First-principles data

Within PBEsol+DMFT, Co₂NiAgAl₄ in C2/m, no. 12 is found to have a largest lasting magnetic moment of any d shell in the paramagnetic regime of 0.222 μB and a max. d-shell μ_inst of 1.333 μB.
A (100) slab of Pd₈Al₂Sb in C2/m, no. 12 (thickness t = 6.6 Å) was studied in DFT-HSE06, where its computed bandgap equals 0.00 eV.
Within DFT-PBEsol, a (001)-oriented film of AgSnMnTe₃ (roughly 9 angstroms thick, using the ordered phase's crystallographic axes, outermost tellurium atoms replaced by selenium) is found to have a highest spin moment of any atom of 3.868 μB.
CrFe₅Ni₆ in C2/m, no. 12 was studied in DFT-PBEsol (remark: doubtful), where its atomic volume equals 10.7 Å3/atom.
Within DFT-PBEsol, a neutral Sr vacancy in BaSr2S3 in P-3m1 (24-atom cell) (remark: doubtful: the moment doesn't fit the electron count, so bands are partly filled on this k-mesh) is found to have a total spin moment ms of the cell of 1.667 μB and a highest spin moment of any atom of 0.214 μB.
Within DFT-r2SCAN, Ti₄V₉ in R3̄m, no. 166 is found to have a density of states N(E) averaged over approximately EF ± 0.4 eV of 1.593 states/eV per atom.
Within DFT (LDA), a (110) slab of Pt₂Pd₂Sn in C2/m, no. 12 (thickness t = 10.2 Å) is found to have a density of states N(E) averaged over approximately EF ± 0.2 eV of 0.840 states/eV per atom.
A neutral Hf-on-Sc antisite (next to 12 Al and 4 Sc) in Sc3HfAl8 in Cm (36-atom cell) was studied in DFT-r2SCAN, where its density of states N(E) averaged over approximately EF ± 0.4 eV equals 0.415 states/eV per atom.